Calculated properties

| compound | symmetry | functional | remark | result |
|---|---|---|---|---|
| Pb4Zr3TiO12 | R3m, No. 160 | hybrid DFT (HSE06) | with spin-orbit coupling | energy above competing phases 58 meV/atom |
| W5Mo | Cmmm, No. 65 | r2SCAN+rVV10 | - | energy above competing phases 9 meV/atom; states at Fermi level 0.41 per eV per atom |
| IrBe2 | I4/mmm, No. 139 | DFT (r2SCAN) | - | energy above competing phases 46 meV/atom; states at Fermi level 0.19 per eV per atom |
| Zn4H2SCl4 | Cmc21 | hybrid DFT (HSE06) | - | energy above competing phases 38 meV/atom |
| HgGaAlSiAs4 | I-4, No. 82 | DFT (r2SCAN) | - | energy above competing phases 56 meV/atom |
| Zr2CO | I41/amd | DFT (r2SCAN) | - | energy above competing phases 64 meV/atom |
| ZnSiAs2 | I2_12_12_1, No. 24 | r2SCAN+rVV10 | - | energy above competing phases 18 meV/atom |
| YZr2B6 | P6/mmm, No. 191 | DFT (r2SCAN) | - | energy above competing phases 24 meV/atom; cohesive energy 6.75 eV/atom; states at Fermi level 0.17 per eV per atom |
| HgGa2Se2 | P-6m2, No. 187 | r2SCAN+rVV10 | with spin-orbit coupling | energy above competing phases 57 meV/atom |
| Cs3Pt3In5 | P-6m2, No. 187 | DFT (r2SCAN) | - | energy above competing phases 23 meV/atom; states at Fermi level 0.25 per eV per atom |
| MgP4 | P4_12_12, No. 92 | r2SCAN+rVV10 | - | energy above competing phases -108 meV/atom |
| Th2InN | P4/nmm, No. 129 | DFT (r2SCAN) | - | energy above competing phases 80 meV/atom; states at Fermi level 0.45 per eV per atom |
| YBiHf2O7 | Cc, No. 9 | DFT (r2SCAN) | with spin-orbit coupling | energy above competing phases 32 meV/atom |
| RhH3 | Cmcm | r2SCAN+rVV10 | - | energy above competing phases 69 meV/atom; states at Fermi level 0.16 per eV per atom |
| NaSrCaGeN3 | C2/m, No. 12 | DFT (r2SCAN) | - | energy above competing phases 1 meV/atom |
| TlPbAl3SiO8 | Pc | DFT (r2SCAN) | - | energy above competing phases 9 meV/atom |